First-principles data

## fcc Cu Σ9 (221)[1-10] symmetrical tilt grain boundary with Ga impurity, substitutional at the most compressed Cu site, one solute per 0.77 nm²
DFT-r2SCAN results
remark: this method missed its lab check
energy change on moving the solute from a substitutional site in bulk Cu to the segregation site: 0.09 eV